Calculated properties

| compound | space group | system | theory | remark | result |
|---|---|---|---|---|---|
| Sb2As2Te3 | Pm | at 1.5 GPa | r2SCAN+rVV10 | doubtful: the k-mesh, or the interpolation on it, may be too coarse | average DOS within approximately ±0.4 eV of the Fermi level 0.164 states/eV per atom |
| TiNbC | P3m1 | P3m1 ordering, 50% unlike pairs | SOGGA11 | - | average DOS within approximately ±0.4 eV of the Fermi level 0.851 states/eV per atom; energy difference ΔE with respect to the P-3m1 arrangement having 12% dissimilar-atom pairs 10.76 meV atom⁻¹ |
| K2VBr6 | Fm-3m | ferromagnetic | optB88-vdW | - | average DOS within approximately ±0.4 eV of the Fermi level 0.448 states/eV per atom; spin polarization near EF 95.23 %; largest single-site spin moment (m_max) 1.078 μB |
| AgSbAs | P213 | at 1 GPa | DFT-PBEsol | - | average DOS within approximately ±0.4 eV of the Fermi level 0.433 states/eV per atom |
| FePdSe4 | P2_1/c | - | r2SCAN+rVV10 | - | average DOS within approximately ±0.4 eV of the Fermi level 0.621 states/eV per atom |
| Mg2Hf2SbAs | Cmcm | under biaxial strain of +0.5% in the (001) plane | DFT-r2SCAN | - | average DOS within approximately ±0.4 eV of the Fermi level 0.403 states/eV per atom; elastic strain energy 0.685 meV atom⁻¹; mean in-plane stress σ∥ (positive = tensile) 0.995 GPa |
| Hg2GeSiAs4 | P1 | - | BEEF-vdW | - | average DOS within approximately ±0.4 eV of the Fermi level 0.237 states/eV per atom |
| Ta4CrFe3 | I4/mmm | - | DFT-r2SCAN | - | average DOS within approximately ±0.4 eV of the Fermi level 0.660 states/eV per atom; spin polarization near EF 48.34 %; largest single-site spin moment (m_max) 1.448 μB |
| Co2NiIr2Al5 | P-1 | C2/m configuration | DFT-r2SCAN | - | average DOS within approximately ±0.4 eV of the Fermi level 0.259 states/eV per atom; spin polarization near EF 32.49 %; largest single-site spin moment (m_max) 0.965 μB; configurational energy (Cm ordering taken as zero) -2.755 meV atom⁻¹ |
| HfNb6C2N5 | Imm2 | at 4 GPa | DFT-HSE06 | - | average DOS within approximately ±0.4 eV of the Fermi level 0.335 states/eV per atom |
| Cr2FePt9 | P4/mmm | - | DFT-r2SCAN | - | average DOS within approximately ±0.4 eV of the Fermi level 0.912 states/eV per atom; spin polarization near EF 37.41 %; Voigt–Reuss–Hill shear modulus 96.50 GPa; VRH-averaged elastic modulus E 255.8 GPa; C11 343.8 GPa; C12 193.7 GPa |
| ZrNbSn2Te8 | Pm | - | HSE06+D3(BJ) | doubtful: the average over energy may be far from the value at the Fermi level itself, and can even change the other way | average DOS within approximately ±0.4 eV of the Fermi level 0.297 states/eV per atom |
| Sc4H11F | Cm | - | DFT-PBEsol | - | average DOS within approximately ±0.4 eV of the Fermi level 0.050 states/eV per atom; Voigt–Reuss–Hill shear modulus 59.37 GPa; VRH-averaged elastic modulus E 149.5 GPa; Poisson's ratio (Voigt–Reuss–Hill average) 0.259; speed of sound (longitudinal, polycrystalline) 7.939 km s⁻¹; aggregate shear-wave velocity VS 4.527 km s⁻¹ |
| Pt3PdSe8 | R-3m | shear strain of +1.8% between the [11-20] and [0001] directions | r2SCAN-L | - | average DOS within approximately ±0.4 eV of the Fermi level 0.150 states/eV per atom |
| Ta2Mo2S7Te | P3m1 | +0.5% uniaxial strain along [1-100] | r2SCAN+D3(BJ) | - | average DOS within approximately ±0.4 eV of the Fermi level 0.348 states/eV per atom; elastic strain energy 0.251 meV atom⁻¹; uniaxial normal stress (compression negative) 0.937 GPa |
| LiMgSc8Cd2Zn4 | P2/m | - | DFT-r2SCAN | - | average DOS within approximately ±0.4 eV of the Fermi level 0.836 states/eV per atom |